First-principles data

According to vdW-DF-cx, ZrNbAl4 (space group P6/mmm, no. 191) (remark: doubtful: the cell and its end members may not have kept one structure) has an energy of mixing from NbAl2 and ZrAl2 in the P6/mmm structure of 36.81 meV/atom.